First-principles data

compound	space group	theory	result
Pd5PtIn6	No. 65	r²SCAN	nearest-neighbour bond length d(Pd–In) 2.79 Å; nearest-neighbour bond length d(Pt–In) 2.83 Å
LaPd4Si2	No. 136	r²SCAN	bulk modulus B0 145 GPa
PSF3	P21/c	HSE06	calculated minimum vertical gap between the valence and conduction bands 6.25 eV; calculated E_gap with SO coupling 6.22 eV
BaIrAl4	No. 51	r²SCAN	DOS at EF with SOC 0.35 per eV per atom
Ca3Cr2O8	No. 5	r2SCAN+U	main component Vzz of the EFG tensor at Cr -7.44 ×10²¹ V/m²; asymmetry parameter of the electric field gradient at Cr 0.42; unsigned quadrupole coupling constant (QCC) of Cr 27.0 MHz; max. NQR freq. (Cr) 13.9 MHz
UAs	No. 166	r²SCAN	U-projected spin moment magnitude from a calculation with spin-orbit coupling 2.29 μB; total spin mag. moment incl. SO coupling 2.65 μB per formula unit
FePaAsO5	No. 15	r2SCAN+U	b-axis electron effective mass 25 m_0; electron effective mass at 18° from the c axis 34 m_0
CsRbFeBr4	No. 2	HSE06	largest sphere-integrated Fe moment magnitude 3.52 μB
Y5PSe5	No. 12	r2SCAN+rVV10	ρλ along the worst axis 32.6 ×10⁻¹⁶ Ω m²
BaGeO2S	Cmcm	r²SCAN	valence-band separation Ev1 − Ev2 0.00 eV
K3ScIn2O6	No. 12	r²SCAN	K 3p PDOS per atom integrated over occupied states 5.9; VBM-referenced center of mass of the occupied K 3p partial DOS -12.22 eV; Sc 3d PDOS per atom integrated over occupied states 1.1; VBM-referenced center of mass of the occupied Sc 3d partial DOS -1.99 eV; In 5s PDOS per atom integrated over occupied states 0.6; VBM-referenced center of mass of the occupied In 5s partial DOS -4.13 eV
BaSc2F8	C2	r²SCAN	bulk modulus B0 48 GPa
Pb2Te3	No. 15	r2SCAN+rVV10	Pb 6s PDOS per atom integrated over occupied states 1.9; VBM-referenced center of mass of the occupied Pb 6s partial DOS -7.87 eV; Pb 6p PDOS per atom integrated over occupied states 1.8; Te 5s PDOS per atom integrated over occupied states 1.8; VBM-referenced center of mass of the occupied Te 5s partial DOS -10.95 eV; Te 5p PDOS per atom integrated over occupied states 4.3
La2MgN	No. 160	r2SCAN+rVV10	elastic tensor component C11 77.6 GPa; elastic tensor component C12 31.8 GPa; elastic tensor component C13 24.6 GPa; elastic tensor component C33 81.3 GPa; elastic tensor component C44 18.5 GPa; elastic tensor component C14 -1.8 GPa
MnNi4	I4/m	r²SCAN	average Bader charge of Mn 0.67 e; average Bader charge of Ni -0.17 e
InHCl4	No. 15	r2SCAN+rVV10 shifted to the HSE06 gap	direct optical absorption onset E_onset at 1 μm⁻¹ 5.19 eV; calculated optical absorption onset relative to Eg 0.07 eV; direct optical absorption onset E_onset at 10 μm⁻¹ 5.53 eV; direct-transition absorption coefficient α(589 nm) 0.00 per μm; ideal solar cell efficiency for a 0.5 μm thick absorber with direct absorption only 0.0 %
CuMn2Ti3(PO4)6	No. 1	r2SCAN+U	average Bader charge of Cu 1.40 e; average Bader charge of Mn 1.64 e; average Bader charge of Ti 2.49 e; average Bader charge of P 3.90 e; average Bader charge of O -1.48 e
Mg16GaAl12	No. 217	r²SCAN	main component Vzz of the EFG tensor at Ga 0.00 ×10²¹ V/m²; main component Vzz of the EFG tensor at Al 0.17 ×10²¹ V/m²; asymmetry parameter of the electric field gradient at Al 0.62; unsigned quadrupole coupling constant (QCC) of Al 0.586 MHz; max. NQR freq. (Al) 0.165 MHz
Rb2ZnBr4	No. 62	r2SCAN+rVV10	ρ 3.87 g/cm³
MgIn5Ga4	No. 123	r²SCAN	atomic volume 22 Å³/atom
Nb2GeC MAX phase	No. 194	r²SCAN	niobium 4d density of states at the Fermi energy per eV per niobium atom 0.46; germanium 4s density of states at the Fermi energy per eV per germanium atom 0.029; germanium 4p density of states at the Fermi energy per eV per germanium atom 0.23; carbon 2p density of states at the Fermi energy per eV per carbon atom 0.090
Ba2RhPt3In4	No. 115	r²SCAN	barium 5d density of states at the Fermi energy per eV per barium atom 0.47; rhodium 4d density of states at the Fermi energy per eV per rhodium atom 0.64; platinum 5d density of states at the Fermi energy per eV per platinum atom 0.27; indium 5s density of states at the Fermi energy per eV per indium atom 0.085; indium 5p density of states at the Fermi energy per eV per indium atom 0.52
LiV4Ru5	No. 123	r²SCAN	free-carrier plasma energy without interband screening 4.19 eV; lowest bare plasma energy over all polarisations 2.31 eV; energy of the lowest plasmon mode 10.79 eV; solar absorptivity of the opaque material 36 %; T_vis of a 10 nm film 8 %; spectral extent of optical hyperbolicity 0.00 eV
Pd14AuGe	No. 38	r²SCAN	DOS at the Fermi level 1.20 per eV per atom
Sr6IrPt	No. 38	r2SCAN+rVV10	interband imaginary permittivity ε″ at 0.5 eV 43; interband imaginary permittivity ε″ at 0.75 eV 31; interband imaginary permittivity ε″ at 1 eV 25; interband imaginary permittivity ε″ at 1.25 eV 20; interband imaginary permittivity ε″ at 1.5 eV 14; interband imaginary permittivity ε″ at 2 eV 11
Ag2ZnF5	No. 9	r²SCAN	main component Vzz of the EFG tensor at Zn 3.79 ×10²¹ V/m²; asymmetry parameter of the electric field gradient at Zn 0.34; unsigned quadrupole coupling constant (QCC) of Zn 11.2 MHz; max. NQR freq. (Zn) 3.28 MHz
Cr6O11	No. 2	r2SCAN+U	atomic volume 10 Å³/atom
Ti5CuGa3	P63/mcm	r²SCAN	net magnetization 0.0 Bohr magnetons per atom
Pd15Sn4Te	No. 123	r²SCAN	atomic volume 16 Å³/atom
Sr3Al2ZrO9	P-3m1	r²SCAN	spectral extent of optical hyperbolicity 0.00 eV; mean imaginary part of the interband dielectric function from 800 to 2500 nm 3.5
Ba2Sr3Ga5Sn	No. 187	r²SCAN	free-carrier plasma frequency 2.32 eV; vF,rms 5.59 ×10⁵ m/s; product of electrical resistivity ρ and carrier mean free path λ 53.3 ×10⁻¹⁶ Ω m²; ħω_p,min 1.53 eV; max. plasma freq. 2.63 eV; resistivity–mean free path product along the best axis 43.4 ×10⁻¹⁶ Ω m²
Pd2Pt5Zn2	No. 12	r²SCAN	ρλ along the worst axis 15.9 ×10⁻¹⁶ Ω m²